When Mo₄CoGaS₈ in F4̄3m is calculated with PBEsol+DMFT (remark: doubtful: the cell's symmetry or starting geometry may have kept it from a lower structure), the calculated electronic band gap is 0.00 eV. We ran GGA-PBEsol on a (101̄0) surface slab of Ca₃Mg₃In₂Ga (thickness: approx. 14 Å, indexing: ordered cell, substitution: Ba for outermost Ca) and found that its vacuum work function is 2.61 eV. We ran HSE06 hybrid DFT on V₅Se₂S₂ in C2/m and found that its density of states within about 0.4 eV of the Fermi energy is 0.445 states/eV per atom. We ran MVS on NbV2 in P63/mmc and found that its density of states within about 0.4 eV of the Fermi energy is 1.023 states/eV per atom. We ran HSE03 on a TlAsTe₂(112̄0) slab in R3m (t_film = 10.4 Å) and found that its calculated smallest valence-to-conduction band gap at the same k-point is 1.272 eV. We ran GGA-PBEsol on Mg₂InSbO₆ in R3 and found that its Hill shear modulus is 80.14 GPa, its polycrystalline Young's modulus (Hill) is 205.3 GPa, its elastic stiffness c11 is 276.0 GPa and its elastic stiffness c12 is 115.2 GPa. We ran GGA-PBEsol on a FePdSb₄(001) slab in P2₁/c (t_film = 12.8 Å) and found that its vacuum work function is 4.19 eV. We ran HSE06 hybrid DFT on Cu substituting for Zn in Zn3N2 in Ia-3 (1 in 24) (remark: doubtful: it includes the strain energy of another functional's geometry) and found that its ΔE_sub is 2.15 eV. We ran HSE06 hybrid DFT on Se_Cl in K₄HClBr₂ in P2/m (1-in-4 replacement) and found that its calculated maximum gap around the Fermi energy is 3.565 eV, its calculated energy gap between occupied and unoccupied states is 1.136 eV and its M_tot per cell is 1 μ_B. We ran GW (G0W0 from r2SCAN) on PtSe₂Br₂ in C2/m and found that its calculated smallest valence-to-conduction band gap at the same k-point is 1.812 eV. When a Pd₃Au₂In₂Sn(112̄0) slab in R3m (t_film = 6.6 Å) is calculated with HSE06 hybrid DFT, the vacuum work function is 4.52 eV. When Ba_Hg× in BaSrHgSn in F4̄3m (32-atom cell, μi = μi(pure element)) is calculated with PET-OMat-S (machine-learned potential), the formation enthalpy is 1.18 eV.